Simulation summary

When vacancy-mediated Y diffusion in cubic NbC in Fm$\bar{3}$m, No. 225 (Nb-substitutional, in a pair with V_Nb, rich limits at Δμ$_{i}$ = 0 or zero vacancy formation energy, whichever is reached first, without other compounds) is calculated with optB86b-vdW on r2SCAN geometries (remark: the same calculation in r2SCAN missed its lab check; diffusion in real samples may be far faster), the Q with thermal equilibrium vacancies (Nb-rich limit) is 8.56 eV and the Q with thermal equilibrium vacancies (C-rich limit) is 8.44 eV.
We ran r2SCAN ΔSCF on r2SCAN+rVV10 geometries on a surface Ti atom (bonded to 5 O, and to O of the adsorbate; 1.6 Å below the adsorbate-free surface's top heavy atom; one of 2 alike) beside intact adsorbed Si(nPr)(OMe)3 on hydroxylated anatase TiO$_{2}$ (001) facet with 4.7 singly coordinated OH groups per nm² (adsorbed at an areal density of 0.78/nm²) (remark: its lab check passed, but had no case like this; the real surface's full reconstruction is left out; less sure, as electrons probably drifted into a level that the hole pulls down; less sure for a transition metal in a compound) and found that its Ti 2p3/2 BE shift from the substrate signal is -0.09 eV and its final-state contribution to the Ti 2p3/2 core-level shift relative to the substrate peak is 0.12 eV.
When the Mg-C pair (Mg$_{\mathrm{Si}}$–C$_{\mathrm{i}}$) in 4H-SiC (at the k site of Si, total magnetic moment 0 μ_B for q = 0 and 1 μ_B for q = -1) is calculated with DD-r2SCAN + one-dimensional multiphonon theory with HSE06 coupling (remark: other routes probably dominate; such values missed their lab check badly, and real capture can be far faster), the hole capture cross section by direct multiphonon emission at 300 K for the defect in charge state -1 is 1.4e-21 cm².
We ran r2SCAN+rVV10 on the band of the bend of SnH bonded to three Si (2 modes per cell) at the reacting site before the step H* + H* → H2(g) (at the two atoms of one dimer (Si-H and Sn-H)) on otherwise unpassivated Si(001)-2×1 surface (cell area 2.4 nm²) and found that its intensity-weighted centroid of the harmonic frequencies is 460 cm⁻¹ and its harmonic wavenumber with deuterium substituted for hydrogen is 327 cm⁻¹.
When an O atom (neighbours Ga at 1.86 Å (which has 4 O), Ga at 1.89 Å (4 O), Ga at 1.95 Å (3 O); 3.18 Å from the defect) at an O vacancy (charge 0; the missing O was bonded to 2 Ga and 1 Zn; nearest metals Zn at 1.6 Å, Ga at 1.7 Å, Ga at 2.4 Å, Ga at 3.1 Å and Ga at 3.2 Å) in amorphous Ga-Zn oxide (Ga:Zn = 2:1) is calculated with LAK on r2SCAN geometries (remark: such values missed their lab check; a learned potential made the glass), the ¹⁷O quadrupole coupling constant (C_Q) is 4.76 MHz and the η$_{Q}$ is 0.28.
We ran HISS on the Ti-Li pair (Ti$_{\mathrm{Hf}}$–Li$_{\mathrm{i}}$) in monoclinic HfO$_{2}$ in P2$_{1}$/c, No. 14 (spin-polarized, total moment 0 μB at charge state +1 and 1 μB at charge state 0) (remark: this method missed its lab check) and found that its donor level (1+/0) above E$_{v}$ is 3.54 eV and its donor level (1+/0) below E$_{c}$ is 3.04 eV.
When the reaction Mo(N(CH3)2)4* + O* → Mo(CH3NCH2)(N(CH3)2)3* + OH* on Mo(321) precovered with 10.8 O per nm² (1.67 nm² cell) is calculated with harmonic transition-state theory on optB88-vdW//rev-vdW-DF2 (remark: the same calculation in rev-vdW-DF2 missed its lab check on clean surfaces' barriers; the layer rearranges into a higher form than its reference, and a lower one may exist; may be too fast, as any rise to the separated fragments isn't counted), the log10 of the forward rate constant in s⁻¹ at 200 °C, per site at unit coverages is 0.1, the log10 of the forward rate constant in s⁻¹ at 300 °C, per site at unit coverages is 2.4 and the log10 of the forward rate constant in s⁻¹ at 400 °C, per site at unit coverages is 4.0.
When the etch step (*Ge)(*GeCl)(*Si)SiCl → the surface without it + SiCl2(g) (SiCl2 leaving, with its neighbour's Cl; once the site has reacted with 1 Cl2) on clean Si$_{0.5}$Ge$_{0.5}$(100)-p(2×2) with buckled dimers (1.22 nm² surface cell) is calculated with RPBE//r2SCAN+rVV10 (remark: r2SCAN+rVV10 missed its lab check on desorption; for the first to leave a perfect terrace; one random arrangement of the alloy), the reaction energy E$_{rxn}$ with the separated products as the final state is 2.99 eV.